RPBE + dilute-defect thermodynamics predicts that PdAl (space group P213) (0.2 at.% excess Al) (remark: the same calculation in r2SCAN missed its lab check on diffusion in compounds) has an effective activation energy for diffusion via the Pd interstitial at 300 °C (formation + migration) of 4.44 eV.